Task: estimate the LAK on r²SCAN geometries result for α-Ga2O3 (R-3c) with W on 1.56% of the Ga sites (6.5×10²⁰ cm⁻³) (periodic array of neutral dopants, at the undoped r2SCAN lattice, no spin-orbit coupling) (remark: not checked against measurements).
Answer: computed average energy of the spin-majority W d gap state, referenced to the valence-band maximum 3.58 eV, computed bottom of the majority-spin W d level in the gap, above the valence band edge 3.54 eV, computed upper band edge of the in-gap W d level (majority spin) above the VB edge 3.66 eV, electron filling of the spin-majority W d-derived gap level 100 % and W character of the majority spin in-gap W d level 79 %